We ran rev-vdW-DF2 on the cyclo[C(CHC)CH(O)CHCHCHCH] surface species on ruthenium (10-15) (remark: this method missed its lab check) and found that its formation energy referenced to gas-phase CH4, H2O and H2 is 6.16 eV.
We ran RPBE//rev-vdW-DF2 on the Mo(PF2)(PF3)3/Mo(110) adsorption system (remark: the same calculation in rev-vdW-DF2 missed its lab check) and found that its E_form using solid Mo and HF, PH3 and H2 gases as references is -5.92 eV.
We ran DD-PBE0 on N on O's site in amorphous InGaZnO4 of low density (5.53 g/cm³) (mean over sites, Fermi level at the conduction band minimum, against ½N2 and ½O2) (remark: a learned potential made the glass; not checked against measurements, and a related check on crystals missed; a single hole may be bound too weakly) and found that its defect formation energy E^f[X^q] for q = 0 is 4.69 eV.
When the CF3/Rh(211) adsorption system is calculated with r²SCAN+rVV10//rev-vdW-DF2 (remark: the same calculation in rev-vdW-DF2 missed its lab check; the slab's lower magnetic state isn't used), the formation energy referenced to gas-phase HF, CH4 and H2 is 1.88 eV.